Calculated properties

Q: What does DFT-r2SCAN give for Hf3O8Pb (Immm) (-2% biaxial strain in the (001) plane) (remark: without LO-TO splitting)?
A: The highest-frequency Γ mode without LO–TO splitting is 813 cm^-1.

Q: What does DFT-r2SCAN give for O5SnW (Cm)?
A: The atomic volume is 14.1 Å³ per atom.

Task: estimate the DFT-PBEsol result for Al5Ge (Cmmm).
Answer: wavenumber of the lowest-lying optical phonon at the Brillouin zone centre (negative if imaginary) 68.96 cm^-1

Task: estimate the HSE06+D3(BJ) result for BrCl2OTa (C2/m) (remark: without LO-TO splitting).
Answer: highest-frequency Γ mode without LO–TO splitting 464 cm^-1

Q: What does DSH give for AgCsSe2Zn (Cmme)?
A: The calculated VBM–CBM gap is 3.53 eV.

Task: estimate the DFT-PBEsol result for Ba2GaAl (R3m).
Answer: atomic volume 38.4 Å³ per atom

Task: estimate the BLYP result for Br3ClLi2Mg (Amm2).
Answer: calculated VBM–CBM gap 4.73 eV

Q: What does LDA (VWN) give for GeSc (Cmcm)?
A: The density of states within about 0.2 eV of the Fermi energy is 0.528 states/eV per atom and the mean Fermi velocity ⟨vF⟩ is 4.286 10⁵ m/s.

Q: What does r2SCAN+D3(BJ)-ATM give for HIOZr (R-3m)?
A: The atomic volume is 16.0 Å³ per atom.

Q: What does DFT (LDA) give for GeHfO8Si2 (Cmm2)?
A: The formation energy is -2.96 eV/atom.

Task: estimate the DFT-HSE06 result for Pb6Se7Zn (I4/mmm) (remark: doubtful).
Answer: harmonic average of the effective mass of holes over crystal directions 0.253 m_e

Task: estimate the DFT-PBEsol result for Cd4Mg2Se5Te (P3m1) (remark: without LO-TO splitting).
Answer: highest-frequency Γ mode without LO–TO splitting 291 cm^-1

Task: estimate the vdW-DF-cx result for BrGaHg (P3m1).
Answer: formation energy -0.41 eV/atom

Q: What does r2SCAN0 give for Al2GeO6Zn (P-3m1)?
A: The calculated VBM–CBM gap is 1.65 eV.

Q: What does DFT (LDA) give for Au3Se4V (P-43m) (remark: doubtful: the gap is so narrow that the bands may be crossed or inverted)?
A: The calculated VBM–CBM gap is 0.13 eV.

Task: estimate the DFT-PBEsol result for BiCuIn2Sn (P3m1).
Answer: density of states within about 0.2 eV of the Fermi energy 0.521 states/eV per atom